Mg3CrO6 in R3 was studied in DFT (PBEsol), where its second-order elastic constant C13 equals 66.63 GPa, its second-order elastic constant C33 equals 211.0 GPa, its second-order elastic constant C44 equals 38.90 GPa, its Poisson's ratio νH in the Hill approximation equals 0.310, its aggregate compressional wave velocity VP equals 7.348 km s⁻¹ and its isotropic aggregate VS equals 3.853 km s⁻¹.